Task: estimate the r2SCAN+D3(BJ) result for tetragonal KLiTe (potassium lithium telluride) (#129) (remark: doubtful).
Answer: harmonic average of the effective mass of holes over crystal directions 0.693 m_0

Q: What does r2SCAN give for monoclinic Cu₂CdSiS₃Se(010) surface (#8) (3.9 Å film)?
A: The ionization potential (IP) is 5.8 eV.

Task: estimate the r2SCAN result for trigonal Y-Zn-Ga compound Y₃Zn₂Ga(112̄0) surface (#164) (10.0 Å film).
Answer: work function Φ 3.6 eV

Q: What does mBEEF give for hexagonal W₃P₂N (#190)?
A: The cell volume per atom is 13 A^3/atom.

Q: What does PBEsol give for Sn substituting for Ga in a sheet of RhGaSe3 (1 in 4) (remark: doubtful)?
A: The cell spin magnetic moment is 0.301 μ_B and the largest local magnetic moment (spin contribution) is 0.043 μ_B.

Q: What does LDA give for rhombohedral Zn₃CdSTe₃ (#160) (remark: doubtful: it includes the strain energy of another functional's geometry)?
A: The enthalpy of mixing ΔH_mix from the P4̄3m end members Cd₄STe₃ and Zn₄STe₃ is 9.899 meV per atom.

Task: estimate the HSE06 result for Pt substituting for Ni (next to 1 Bi, 3 Sb and 4 Sc) in Sc2Ni2BiSb (R3m) (1 in 8).
Answer: calculated ε(lowest unoccupied) − ε(highest occupied) 0.168 eV

Task: estimate the r2SCAN+SOC result for tetragonal Ir-Cu compound IrCu(001) surface (#129) (14.0 Å film).
Answer: work function Φ 5.7 eV

Task: estimate the SOGGA result for orthorhombic Au-Al compound Au₂Al (#62) (remark: doubtful: it includes the strain energy of another functional's geometry).
Answer: formation energy from the elements -0.4 eV atom⁻¹
Measurements on Au2Al (γ) find a formation enthalpy of -104.7 kJ/mol.

Q: What does PBEsol give for monoclinic KNaRu₂O₆ (potassium sodium ruthenium oxide) (#15) (remark: not the ground state)?
A: The Hill-averaged shear modulus G_H is 9.84 GPa, the VRH Young's modulus is 25.67 GPa, the largest local magnetic moment (spin contribution) is 0.452 μ_B, the Poisson's ratio (Hill) is 0.304, the longitudinal acoustic velocity (polycrystalline average) is 3.301 km s⁻¹ and the transverse elastic wave velocity in the polycrystal is 1.751 km s⁻¹.

Q: What does WC give for tetragonal Ca-La-Zn compound CaLaZn (#107) (remark: doubtful: it includes the strain energy of another functional's geometry)?
A: The formation energy from the elements is -0.1 eV atom⁻¹.

Q: What does PBEsol give for a neutral Ni-on-Pt antisite in Fe3PtPdNi3 (P4mm) (32-atom cell)?
A: The DOS near E_F (about ±0.4 eV) is 1.009 states/eV per atom, the spin polarization ratio near the Fermi energy is -47.43 %, the cell spin magnetic moment is 44.13 μ_B and the largest local magnetic moment (spin contribution) is 2.937 μ_B.

Task: estimate the PBEsol result for a (101) slab of tetragonal Nb₄VGe₃ (niobium vanadium germanide) (#140) (11.2 Å film).
Answer: work function Φ 4.2 eV

Q: What does PBEsol give for the (001) surface of ScPd4As2 (P42/mnm) (4.0 Å film)?
A: The DOS near E_F (about ±0.2 eV) is 0.878 states/eV per atom.

Q: What does HSEsol give for a (112̄0)-oriented slab of Ca₂LaAg₂Ge₂ (calcium lanthanum silver germanide) (about 11 Å thick (on the ordered crystal's own axes), with Cu for the outermost Ag)?
A: The work function Φ is 3.2 eV.

Task: estimate the HSE06 result for a neutral palladium antisite on the tantalum site (PdTa) in tetragonal Ta-Pd-Zn compound Ta₂Pd₉Zn (#123) (24-atom cell).
Answer: DOS near E_F (about ±0.4 eV) 0.376 states/eV per atom